Computed values

Calculations on RbYTe2 [R3m] with PBEsol yield a modulus of rigidity (Hill average) of 17.02 GPa, a polycrystalline Young's modulus (Hill) of 42.95 GPa, a second-order elastic constant C11 of 51.67 GPa, a second-order elastic constant C12 of 19.57 GPa and a second-order elastic constant C13 of 18.04 GPa.
Calculations on LaInSe2 [Pmn21] with PET-OMat-S (machine-learned potential) yield a modulus of rigidity (Hill average) of 25.05 GPa, a polycrystalline Young's modulus (Hill) of 63.68 GPa, a ν_H of 0.271, an isotropic aggregate V_P of 3.573 km/s, an aggregate shear-wave velocity V_S of 2.003 km/s and a Debye temperature from elastic constants of 220.2 K.
Calculations on K2PbF2Cl2 [I4/mmm] with SevenNet-l3i5 (machine-learned potential) yield a modulus of rigidity (Hill average) of 10.76 GPa, a polycrystalline Young's modulus (Hill) of 28.00 GPa, a second-order elastic constant C11 of 60.79 GPa, a second-order elastic constant C12 of 11.36 GPa, a second-order elastic constant C13 of 9.56 GPa and a second-order elastic constant C33 of 35.13 GPa.
With PET-MAD-S 1.6 (machine-learned potential), we obtain for ZrGa2In [P4/mmm] a modulus of rigidity (Hill average) of 30.28 GPa, a polycrystalline Young's modulus (Hill) of 80.84 GPa, a second-order elastic constant C11 of 114.1 GPa, a second-order elastic constant C12 of 85.41 GPa, a second-order elastic constant C13 of 58.70 GPa and a second-order elastic constant C33 of 107.5 GPa.
Calculations on SrIrZn2 [R3m] with PET-OMat-S (machine-learned potential) yield a modulus of rigidity (Hill average) of 21.84 GPa, a polycrystalline Young's modulus (Hill) of 57.57 GPa, a second-order elastic constant C11 of 118.7 GPa, a second-order elastic constant C12 of 66.57 GPa, a second-order elastic constant C13 of 17.28 GPa and a second-order elastic constant C33 of 70.88 GPa.
With PBEsol, we obtain for Rb2AuI [R3m] a modulus of rigidity (Hill average) of 4.80 GPa, a polycrystalline Young's modulus (Hill) of 12.57 GPa, a second-order elastic constant C11 of 14.90 GPa, a second-order elastic constant C12 of 8.42 GPa and a second-order elastic constant C13 of 8.46 GPa.
With MACE-MPA-0 (machine-learned potential), we obtain for La2NiPtSi2 [Pc] a modulus of rigidity (Hill average) of 29.65 GPa, a polycrystalline Young's modulus (Hill) of 79.26 GPa, a maximum phonon frequency at Γ (simulation cell) of 290.9 1/cm, a formation energy referenced to the I41md phases of LaNiSi and LaPtSi of 2.448 meV per atom, a ν_H of 0.337 and an isotropic aggregate V_P of 3.995 km/s.
With PET-OMAD-S (machine-learned potential), we obtain for CaAg2In [Fm-3m] a modulus of rigidity (Hill average) of 20.26 GPa, a polycrystalline Young's modulus (Hill) of 54.85 GPa, a second-order elastic constant C11 of 76.44 GPa, a second-order elastic constant C12 of 55.34 GPa, a second-order elastic constant C44 of 31.31 GPa and a ν_H of 0.353.
Calculations on VNi5 [C2/m] with PET-OMat-S (machine-learned potential) yield a modulus of rigidity (Hill average) of 91.62 GPa, a polycrystalline Young's modulus (Hill) of 238.6 GPa, a ν_H of 0.302, an isotropic aggregate V_P of 6.110 km/s, an aggregate shear-wave velocity V_S of 3.255 km/s and a Debye temperature from elastic constants of 486.5 K.
With PET-MAD-S 1.6 (machine-learned potential), we obtain for CsAuF5 [C2/m] a modulus of rigidity (Hill average) of 12.33 GPa, a polycrystalline Young's modulus (Hill) of 31.40 GPa, a ν_H of 0.274, an isotropic aggregate V_P of 2.664 km/s, an aggregate shear-wave velocity V_S of 1.487 km/s and a Debye temperature from elastic constants of 187.8 K.
With PET-OMat-S (machine-learned potential), we obtain for TaWIr6 [P-6m2] a modulus of rigidity (Hill average) of 187.1 GPa, a polycrystalline Young's modulus (Hill) of 471.6 GPa, a second-order elastic constant C11 of 591.3 GPa, a second-order elastic constant C12 of 189.2 GPa, a second-order elastic constant C13 of 184.5 GPa and a second-order elastic constant C33 of 656.5 GPa.
With MACE-MPA-0 (machine-learned potential), we obtain for Hf3ZrN [Pm-3m] a modulus of rigidity (Hill average) of 59.21 GPa, a polycrystalline Young's modulus (Hill) of 156.2 GPa, a second-order elastic constant C11 of 202.7 GPa, a second-order elastic constant C12 of 114.0 GPa, a second-order elastic constant C44 of 71.89 GPa and a ν_H of 0.319.
Calculations on magnesium selenide [Cmc21] with PET-OMAD-S (machine-learned potential) yield a modulus of rigidity (Hill average) of 11.28 GPa, a polycrystalline Young's modulus (Hill) of 31.42 GPa, a maximum phonon frequency at Γ (simulation cell) of 301.8 1/cm, a ν_H of 0.393, an isotropic aggregate V_P of 4.411 km/s and an aggregate shear-wave velocity V_S of 1.855 km/s.
Calculations on VPtGa [F-43m] with vdW-DF3-opt1 yield a modulus of rigidity (Hill average) of 55.89 GPa, a polycrystalline Young's modulus (Hill) of 151.3 GPa, a second-order elastic constant C11 of 220.6 GPa, a second-order elastic constant C12 of 147.2 GPa and a second-order elastic constant C44 of 74.10 GPa.
With PET-OMAD-S (machine-learned potential), we obtain for magnesium selenate [I-4] a modulus of rigidity (Hill average) of 8.99 GPa, a polycrystalline Young's modulus (Hill) of 21.84 GPa, a total energy with respect to the Cmcm structure of 60.58 meV per atom, a ν_H of 0.214, an isotropic aggregate V_P of 3.162 km/s and an aggregate shear-wave velocity V_S of 1.906 km/s.
Calculations on Sr2LuBiO6 [C2/m] with PBEsol yield a modulus of rigidity (Hill average) of 65.04 GPa, a polycrystalline Young's modulus (Hill) of 167.5 GPa, a ν_H of 0.287, an isotropic aggregate V_P of 5.378 km/s and an aggregate shear-wave velocity V_S of 2.937 km/s.
With MACE-MPA-0 (machine-learned potential), we obtain for Cd2Sc2O5 [R3m] a modulus of rigidity (Hill average) of 29.32 GPa, a polycrystalline Young's modulus (Hill) of 81.53 GPa, a second-order elastic constant C11 of 177.9 GPa, a second-order elastic constant C12 of 117.5 GPa, a second-order elastic constant C13 of 80.21 GPa and a second-order elastic constant C33 of 205.6 GPa.
With PET-OMAD-S (machine-learned potential), we obtain for Cu2AgSn2 [P-3m1] a modulus of rigidity (Hill average) of 11.25 GPa, a polycrystalline Young's modulus (Hill) of 32.22 GPa, a second-order elastic constant C11 of 104.7 GPa, a second-order elastic constant C12 of 80.60 GPa, a second-order elastic constant C13 of 55.87 GPa and a second-order elastic constant C33 of 115.3 GPa.
Calculations on Cu2CdSnS2Te2 [C2] with PBEsol yield a modulus of rigidity (Hill average) of 21.87 GPa, a polycrystalline Young's modulus (Hill) of 58.63 GPa, a maximum phonon frequency at Γ (simulation cell) of 304.1 1/cm, a ν_H of 0.341, an isotropic aggregate V_P of 3.988 km/s and an aggregate shear-wave velocity V_S of 1.960 km/s.
Calculations on BaCu2In [Pmma] with SevenNet-l3i5 (machine-learned potential) yield a modulus of rigidity (Hill average) of 14.54 GPa, a polycrystalline Young's modulus (Hill) of 38.91 GPa, a maximum phonon frequency at Γ (simulation cell) of 166.3 1/cm, a ν_H of 0.339, an isotropic aggregate V_P of 3.005 km/s and an aggregate shear-wave velocity V_S of 1.485 km/s.
Calculations on ordered Sc0.2Ga0.2Al0.6N [Imm2] with PET-OMat-S (machine-learned potential) yield a modulus of rigidity (Hill average) of 88.40 GPa, a polycrystalline Young's modulus (Hill) of 226.5 GPa, a ν_H of 0.281, an isotropic aggregate V_P of 8.743 km/s, an aggregate shear-wave velocity V_S of 4.825 km/s and a Debye temperature from elastic constants of 706.8 K.
Calculations on AgYScAl [F-43m] with SevenNet-0 (machine-learned potential) yield a modulus of rigidity (Hill average) of 15.17 GPa, a polycrystalline Young's modulus (Hill) of 42.21 GPa, a second-order elastic constant C11 of 75.78 GPa, a second-order elastic constant C12 of 59.39 GPa, a second-order elastic constant C44 of 22.88 GPa and a ν_H of 0.392.
Calculations on B4 magnesium sulfide (wurtzite input cell) with PET-OMAD-S (machine-learned potential) yield a modulus of rigidity (Hill average) of 15.41 GPa, a polycrystalline Young's modulus (Hill) of 42.33 GPa, a total energy with respect to the P42/mnm structure of -29.14 meV per atom, a ν_H of 0.373, an isotropic aggregate V_P of 6.058 km/s and an aggregate shear-wave velocity V_S of 2.724 km/s.
Calculations on Al5As2Bi3 [R3m] with PET-OMat-S (machine-learned potential) yield a modulus of rigidity (Hill average) of 26.54 GPa, a polycrystalline Young's modulus (Hill) of 66.95 GPa, a second-order elastic constant C11 of 84.04 GPa, a second-order elastic constant C12 of 28.96 GPa, a second-order elastic constant C13 of 24.92 GPa and a second-order elastic constant C33 of 95.08 GPa.
With PET-OMAD-S (machine-learned potential), we obtain for PdNiSi4 [R-3m] a modulus of rigidity (Hill average) of 24.87 GPa, a polycrystalline Young's modulus (Hill) of 70.32 GPa, a second-order elastic constant C11 of 173.1 GPa, a second-order elastic constant C12 of 101.8 GPa, a second-order elastic constant C13 of 129.9 GPa and a second-order elastic constant C33 of 156.3 GPa.
Calculations on ordered Mg0.6Zn0.4O [R-3m] with MACE-MPA-0 (machine-learned potential) yield a modulus of rigidity (Hill average) of 81.27 GPa, a polycrystalline Young's modulus (Hill) of 208.4 GPa, a second-order elastic constant C11 of 292.0 GPa, a second-order elastic constant C12 of 98.62 GPa, a second-order elastic constant C13 of 85.75 GPa and a second-order elastic constant C33 of 309.6 GPa.
Calculations on W3MoC4 [P-6m2] with PET-OMat-S (machine-learned potential) yield a modulus of rigidity (Hill average) of 255.3 GPa, a polycrystalline Young's modulus (Hill) of 622.3 GPa, a second-order elastic constant C11 of 674.0 GPa, a second-order elastic constant C12 of 198.4 GPa, a second-order elastic constant C13 of 172.4 GPa and a second-order elastic constant C33 of 904.9 GPa.
Calculations on B5P3BiSb [R3m] with PET-OMat-S (machine-learned potential) yield a modulus of rigidity (Hill average) of 93.38 GPa, a polycrystalline Young's modulus (Hill) of 222.9 GPa, a second-order elastic constant C11 of 250.7 GPa, a second-order elastic constant C12 of 57.11 GPa, a second-order elastic constant C13 of 48.17 GPa and a second-order elastic constant C33 of 284.7 GPa.
With PET-MAD-S 1.6 (machine-learned potential), we obtain for In6PAs5 [C222] a modulus of rigidity (Hill average) of 24.61 GPa, a polycrystalline Young's modulus (Hill) of 64.52 GPa, a ν_H of 0.311, a Vickers hardness (empirical model) of 3.717 GPa, an isotropic aggregate V_P of 4.066 km/s and an aggregate shear-wave velocity V_S of 2.131 km/s.
Calculations on ordered Ga0.75Al0.25As0.25Sb0.75 [Pmm2] with PBEsol yield a modulus of rigidity (Hill average) of 33.14 GPa, a polycrystalline Young's modulus (Hill) of 83.13 GPa, a ν_H of 0.254, a Vickers hardness (empirical model) of 5.005 GPa and an isotropic aggregate V_P of 4.402 km/s.
With SevenNet-l3i5 (machine-learned potential), we obtain for Mn4Rh4Bi3Sb [P-43m] a modulus of rigidity (Hill average) of 27.86 GPa, a polycrystalline Young's modulus (Hill) of 75.32 GPa, a maximum phonon frequency at Γ (simulation cell) of 200.2 1/cm, a formation energy referenced to the F-43m phases of MnRhSb and MnRhBi of 1.309 meV per atom, a ν_H of 0.352 and an isotropic aggregate V_P of 3.572 km/s.
Calculations on CoNiVSi3 [I212121] with PET-OMat-S (machine-learned potential) yield a modulus of rigidity (Hill average) of 73.31 GPa, a polycrystalline Young's modulus (Hill) of 190.4 GPa, a maximum phonon frequency at Γ (simulation cell) of 396.5 1/cm, a formation energy referenced to the P-4m2 phases of Co2VSi3 and Ni2VSi3 of -24.59 meV per atom, a ν_H of 0.298 and an isotropic aggregate V_P of 6.951 km/s.